Computed values

At the r²SCAN+rVV10 level, B1-phase ZnO with Na occupying 8.33% and Al occupying 8.33% of cation sites (cell and ions relaxed to zero stress, single Zn40Na4Al4O48 SQS cell) shows a Q_Bader(Zn), mean of 1.33 e, a Q_Bader(Al), mean of 2.58 e, a Q_Bader(Na), mean of 0.85 e and a Q_Bader(O), mean of -1.39 e. According to ωB97M-V//r²SCAN+rVV10, MoO2Cl2/fluorinated rutile-GeO2(110) (F_t 5.6 nm⁻², F_br 5.6 nm⁻²) (coverage 0.93 per nm², reacted: MoO2FCl2 (with F from the surface, on Ge)) (remark: not checked against measurements; depends on the slab's thickness; other products may be lower) has a ΔE_ads, reactive, from the gas phase (exothermic < 0) of -0.56 eV. According to optB88-vdW//rev-vdW-DF2, the reaction Al(CH3CH(CH2)CH3)(dmap)* → Al(CH3CH(CH2)CH3)* + dmap* on Al-terminated NiAl(100) (dmap: 1-dimethylamino-2-propoxide) (remark: this method puts whole depositions too far uphill) has a reaction energy for separately adsorbed reactants and products of -0.30 eV. According to r²SCAN, (111) cleavage through a layer of substitutional Sc on Rh sites in cubic Rh [No. 225] (Γ_Sc = 4.0 nm⁻² (1 per 4 primitive 2D cells), cell charge q = 0, cut between atomic planes spaced by 2.19 Å, post-cleavage state with Sc on the geometry-optimized surface) (remark: r2SCAN probably overstates the clean faces' magnetism) has a work function Φ (of the face with Sc) of 4.49 eV. According to r²SCAN on r²SCAN+rVV10 geometries, a surface Ga atom (bonded to 3 N, and to O of the adsorbate; 1.8 Å below the adsorbate-free surface's top heavy atom) beside reacted atomic O (turned into H2NO (with NH2 from the slab, on Ga)) on GaN(10-10) surface with every topmost Ga capped by one NH2 and every topmost N by one H (θ = 1.01 nm⁻²) (remark: other products may be lower) has a ground-state partial charge on Ga from Bader analysis of 1.69 e and a Bader charge on Ga in the core-hole state, including the charge of the hole of 2.02 e. According to r²SCAN+rVV10, As substituting for Si at the coincidence interface of tetragonal MoSi2(110) with bilayer graphene (solute at the most compressed Si position (substitutional), 0.71 nm² per solute, 4:13 matched surface cells, 13.9° in-plane twist, 2.1% and 1.8% strain on graphene) (remark: not checked against measurements; an idealized interface, with no sites tried inside the graphene) has a segregation energy E_seg (zero: solute substituting in bulk MoSi2, negative: bound) of -0.11 eV. According to r²SCAN ΔSCF on r²SCAN+rVV10 geometries, a Hf atom (bonded to 4 N, and to 2 O of the surface) of intact adsorbed Hf(NMe2)4 on ZnO(0001) (wurtzite, hydroxylated, 5.6 bridging OH/nm²) (θ = 0.92 nm⁻²) (remark: not checked against measurements; the slab has an unscreened polarization field; a bond of the surface opens; less sure for a transition metal in a compound) has a Hf 4f7/2 core-level shift referenced to Hf bound to 4 N in gaseous TDMAH of -1.64 eV, a ΔBE_initial(Hf 4f7/2) vs. Hf bonded to 4 N in gaseous Hf(NMe2)4 of -0.66 eV and a final-state (screening) contribution to the Hf 4f7/2 core-level shift relative to Hf bonded to 4 N in gaseous Hf(NMe2)4 of -0.98 eV. According to ωB97M-V/C-PCM//B3LYP-D4 with no outer waters, the reaction of [Mn(H2O)6]³⁺ with C2H3O2⁻ in water to give [Mn(C2H3O2)(H2O)5]²⁺ and H2O (ligand, in any protonation state: acetate) (remark: the same calculation in ωB97M-V/SMD missed its lab check) has a decadic logarithm of the complexation constant at 25 °C of 29.3. According to HSE06-D3(BJ) on r²SCAN+rVV10 geometries, a bilayer of ZrSSe (S-Zr-Se from the bottom) on ZrSSe (Se-Zr-S from the bottom) in AcB CaB stacking (registry given bottom first, anions in caps) (remark: not checked against measurements) has an electrostatic potential jump from the vacuum below to the vacuum above of 0.4 mV. At the HSE06 on r²SCAN geometries level, ZnTe (F-43m) with a substitutional arsenic concentration of 1.1×10²¹ cm⁻³ (6.25% of the tellurium sublattice) (regular array of uncharged dopant atoms, r2SCAN+rVV10-optimized cell of the undoped host, spin-orbit effects omitted) (remark: not checked against measurements) shows a Fermi level position below the valence band maximum of 0.240 eV and an E_C − E_F of 2.395 eV. At the r²SCAN + transition-state theory with r²SCAN vibrations level, the Ti vacancy on Si/Ti-terminated C54 TiSi2(100) (unreconstructed (1×1) termination, lattice setting a < b < c) (remark: this method missed its lab check on pure metals' adatoms; a lower path may exist; may depend on the cell's size; may not be converged with the cell's size; this ideal face wouldn't be stable in equilibrium) shows a log10[D_d (cm²/s)] along [0-11] at T = 300 °C of -9.2. At the r²SCAN on r²SCAN+rVV10 geometries level, a free-standing (0001) film of 7 cation layers cut from wurtzite (P63mc) GaN (2×2 cell, with 3 × (OH⁻ added on the positive face and H⁺ added on the negative face), doped with 1 In for Ga per 35 Å² cell, dopants in the outermost cation layer at the polarization's negative face) (remark: not checked against measurements; sensitive to the arrangement of H) shows a dopant-induced shift in the vacuum-level step ΔE_vac (P+ surface minus P− surface) of 0.03 eV. At the ωB97X-D3(BJ) level, the reactant complex of the gas-phase ligand exchange Ti(N(CH3)2)2Cl2 + Al(CH3)3 → Ti(N(CH3)2)2(CH3)Cl + Al(CH3)2Cl (singlet spin state) shows an Al–Cl distance (bond formed in the reaction) of 4.47 Å and a Mayer bond order of the Al–Cl bond formed in the reaction of 0.00. At the HSE06 on r²SCAN geometries level, an O atom (bonded to 2 Ga and 1 Zn; 3.05 Å from the defect) at interstitial H (charge +1; as a hydroxyl; nearest metals Ga at 2.4 Å, Ga at 2.5 Å, Ga at 2.5 Å, Zn at 2.6 Å and In at 3.1 Å) in amorphous phase of In-Ga-Zn-O with 1:3:2 cation stoichiometry (remark: such values missed their lab check; a learned potential made the glass) shows a ¹⁷O C_Q of 5.99 MHz. At the HSE level, Ba on Li's site in ferroelectric LiTaO3 [R3c] (with the pure elements as reservoirs) (remark: a lower state may be missing; not checked against measurements) shows a defect formation enthalpy with the Fermi energy at midgap of 0.17 eV, a thermodynamically stable charge state at E_F = E_VBM + E_g/2 of 1 e and a formation energy at the VBM for charge state +1 of -2.54 eV. At the r²SCAN on HSE06 geometries level, a S_O-F_O pair in low quartz (O2Si) (charge 0, spin 1/2, about C1 symmetry, nucleus: O with 2 Si at 1.62 Å, 3.3 Å from the atom with the most spin) (remark: this charge is never the stable one) shows a ¹⁷O quadrupole coupling constant of -5.13 MHz and a net unpaired spin inside the atomic Voronoi polyhedron of 0.015 electrons. According to PBE0-D3(BJ)//ωB97X-D3(BJ), the homogeneous gas-phase reaction of the Ta(N(CH3)2)5 precursor with Si2H6 (silylated product Ta(N(CH3)2)4(SiH3), byproduct SiH3N(CH3)2) (remark: not checked against measurements) has an enthalpic barrier at 298 K from infinitely separated reactants along the singlet reaction path of 91.0 kJ mol⁻¹. According to GGA-PBEsol, the band of the O-H stretch of weakly hydrogen-bonded OH bonded to two Al (the higher in wavenumber of 2 such; 2 modes per cell) at the reacting site after the step Ru(chd)(CO)3 → Ru(chd)(CO)2* + CO (chd = 1,3-cyclohexadiene) on hydroxylated α-Al2O3(0001) (15.3 bridging OH/nm²) (1.4 nm² supercell) (remark: such values missed their lab check in r2SCAN+rVV10; the product may have lower forms) has an intensity-weighted average harmonic wavenumber of 3715 cm⁻¹. According to rev-vdW-DF2, the band of the C-H stretch of CH3 bonded to N (the higher in wavenumber of 2 such; one mode per cell) at the reacting site after the step SiMe2(NMe2)2 → SiMe2(NMe2)* + NMe2* on bare monoclinic HfO2(-111) (1.3 nm² cell) (remark: not checked against measurements; the product may have lower forms) has an out-of-plane IR intensity per cell of 0.5 km/mol. According to optB88-vdW//rev-vdW-DF2, the reaction TiBr4* + SiCl3* → TiBr3* + SiBrCl3* on Si-terminated TiSi(210) (axes b < c < a) (remark: the same calculation in rev-vdW-DF2 missed its lab check; only an estimate, as no saddle converged; the top lies below the separated reactants or products) has an activation barrier from reactants adsorbed at infinite separation of 1.31 eV. According to HSE06+D3(BJ), an O vacancy near the interface of amorphous HfO2 on one-layer WS2 (distance to interface 2 = 5.1 Å, in a-HfO2, Hf coordination number 3) (remark: one site in one model; one charge is only metastable; the defect moves or rebonds away from this site; not converged with the cell's size; a lower structure may be missing; this method missed its lab check; includes rebonding) has a vertical +1→+2 CTL above the VBM of 1L WS2 of 0.54 eV and a ΔQ = (Σ m_i ΔR_i²)^½ between charge states +2 and +1 of 17.8 amu^½ Å. According to HSE, interstitial O in the near-interface region of the HfO2/GaN(0001) system (3.5 Å into the amorphous HfO2 from interface 1, the Ga face, (0001), of GaN against HfO2, bonded to 3 Hf + 1 O at charge 0, bonded to 4 Hf at charge -2, Fermi level at the VBM of GaN, against O2 molecules) (remark: one site in one model; not converged with the cell's size; not checked against measurements) has a ΔE_f, charge state -1 of 2.24 eV. According to r²SCAN+rVV10, the reaction O-H* + O-La(OH)2* → (O)2La(OH)* + H2O (condensation; following O-H* + LaCp3 → O-La(C5H5)2* + CpH and then O-La(C5H5)2* + H2O → O-La(C5H5)(OH)* + CpH and then O-La(C5H5)(OH)* + H2O → O-La(OH)2* + CpH; the grafted La is bonded to one O and two OH of the surface) on hydroxylated hexagonal La2O3(0001), with 10.0 OH per nm² (1.20 nm² cell) has a ΔZPE‡ of 0.00 eV and a zero-point correction to ΔE_rxn, to the separated products of -0.04 eV. According to PBEsol on r²SCAN+rVV10 geometries, a shorted parallel-plate capacitor made of (0001)-oriented WZ Al0.67Sc0.33N and (111)-oriented, titanium-terminated TiN electrodes (8 cation planes thick, ordered alloy with zigzag chains of the rarer cation, rock-salt TiN strained to fit the film, abrupt single-domain model, with Al in place of all the outermost cations at its top interface) (remark: not checked against measurements; the electrode is strained by up to 5.6%) has a ferroelectric modulation of the two-interface mean electron barrier (P↑ minus P↓) of -0.12 eV and an up-polarity energy with respect to down polarity of 0.14 J/m².